DFT results

Cu (copper) (Fm-3m), manganese impurity atom on the (111) facet, Mn_ad bound to the close-packed B-step with a triangular microfacet, one adatom per 7.6 Å step length, non-reconstructed (332) vicinal slab, 11.7 Å terraces | DFT (PBEsol) | atomic magnetic moment of manganese 4.1 μB